compound; symmetry; theory; calculated density [g/cm^3]; energy relative to competing phases [meV per atom]; cohesive energy per atom [eV atom⁻¹]; total DOS at the Fermi energy [per eV per atom]
orthorhombic Bi₂Sr; Cmcm; r2SCAN+rVV10; 8.41; -10; 3.07; 0.29